PbZrO3 in its perovskite form, SG R3c, σ_ij = 0, pseudocubic a ≤ b ≤ c by PBEsol on r2SCAN+rVV10 geometries (remark: this method missed its lab check) => ε_∞,aa 6.25, ε_∞ along b 6.25, high-frequency dielectric constant along c 6.24
zirconia (Pca21), hafnium dopant on a zirconium site by HSE (remark: spin-orbit coupling matters here, and is left out; less sure for a partly filled d or f shell; the carriers may be the host's own; a charge may not be stable; the host's gap may be too narrow) => ε(2+/0) − E_v 0.74 eV, E_c − ε(2+/0) 4.79 eV